Q: What does r2SCAN give for Mg4Mo3WN8 (space group Imm2) (-1% biaxial strain in the (001) plane)?
A: The longest distance from N to its first shell of neighbours is 2.145 Å and the strain normal to the (001) plane is 0.456 %.

Task: estimate the HSE06+D3 result for C5H4N2O3S2 (space group P-1) (at 2 GPa).
Answer: longest distance from N to its first shell of neighbours 1.023 Å and change in volume -9.440 %

Task: estimate the PBEsol result for CrWN2 (space group Cm) (-1.5% biaxial strain in the (001) plane).
Answer: longest distance from N to its first shell of neighbours 2.117 Å and strain normal to the (001) plane 0.981 %

Task: estimate the HSE06+D3 result for C₆H₈N₈O₈ (space group C2/m, no. 12) (at a pressure of 6 GPa).
Answer: longest distance from N to its first shell of neighbours 1.397 Å and change in volume -16.09 %

Q: What does HSE06+D3 give for C₁₀H₄N₂S₂ (space group P-1, no. 2) (biaxial ε_∥ = -0.5%, (010) plane)?
A: The longest distance from N to its first shell of neighbours is 1.158 Å.

Q: What does HSE06+D3 give for C₄H₅N₃O₂ (space group P1, no. 1) (+1.5% [100] uniaxial strain)?
A: The longest distance from N to its first shell of neighbours is 1.450 Å.

Q: What does rVV10 give for C40H60N2O6 (space group P-1) (at 1 GPa)?
A: The longest distance from N to its first shell of neighbours is 1.473 Å.

Q: What does r2SCAN+D3(BJ) give for C₆H₄ClN₃ (space group P-1, no. 2) (at a pressure of 1 GPa)?
A: The longest distance from N to its first shell of neighbours is 1.396 Å and the change in volume is -5.742 %.